DFT results

| Crystal | Symmetry | Theory | Hill shear modulus [GPa] | E_Hill [GPa] | Single-crystal elastic constant C11 [GPa] | Single-crystal elastic constant C12 [GPa] | Single-crystal elastic constant C13 [GPa] | Single-crystal elastic constant C33 [GPa] |
|---|---|---|---|---|---|---|---|---|
| TiGaAl | #187 | PET-OMAD-S (machine-learned potential) | 53.95 | 138.9 | 172.1 | 94.76 | 67.95 | 175.4 |